Computed values

## Pb3O4 (Pbam, orthorhombic)
GGA-PBEsol results
mean electron mass: 0.57 m_e